First-principles data

Re at the Σ3 (111)[1-10] symmetric tilt grain boundary in fcc Cu, one solute atom per 0.66 nm² by r2SCAN (remark: this method missed its lab check) => min E_seg vs. substitutional solute in bulk Cu (E_seg < 0: segregation favored) 0.00 eV
the aqueous cleavage of the Si-N bond of SiF3-N(SiH3)2 (a cluster model of silicon nitride) by water, 4 further explicit waters, in pure water, associative path by ωB97M-V/SMD//B3LYP-D4 (remark: this method missed its lab check) => relative electronic energy of the pre-reactive complex (separated reactants set to zero) -29.4 kJ mol⁻¹, Eel(INT1, adduct) − Eel(separated reactants) -60.5 kJ mol⁻¹, electronic energy of the hydrogen-transfer transition state (TS2) referenced to the infinitely separated reactants -54.2 kJ mol⁻¹, relative electronic energy of the second intermediate (adduct, separated reactants set to zero) -65.4 kJ mol⁻¹, ΔEel of the H-transfer transition state TS3 vs. separated reactants -32.6 kJ mol⁻¹, third-intermediate (adduct) electronic energy relative to the reactants at infinite separation -61.8 kJ mol⁻¹
O at a subsurface interstitial site of Al-terminated Al3Ti(110), 4 O* per cell, areal density 5.7 nm⁻², weakest-binding one moved to its minimum-energy site 2.15–5 Å under the surface, other O* staying adsorbed by BEEF-vdW on rescaled rev-vdW-DF2 geometries (remark: the same calculation in rev-vdW-DF2 missed its lab check on pure metals; reference state: metastable, as a structure with another adatom moved lies lower) => E − E(O on surface) 1.64 eV
amorphous In-Ga-Zn oxide (In:Ga:Zn = 2:3:1), O atom (bonded to 2 In and 1 Ga; 3.51 Å from the defect) at interstitial H (charge -1; as a hydroxyl; nearest metals Ga at 2.5 Å, In at 2.6 Å, In at 2.7 Å, In at 3.0 Å and In at 3.2 Å) by r2SCAN (remark: such values missed their lab check; a learned potential made the glass; it may ionize in a larger cell; metals trap two of the electrons, and in HSE06 such forms are almost never as stable as charge +1) => nuclear quadrupole coupling constant C_Q of ¹⁷O 5.36 MHz, quadrupole asymmetry parameter η 0.31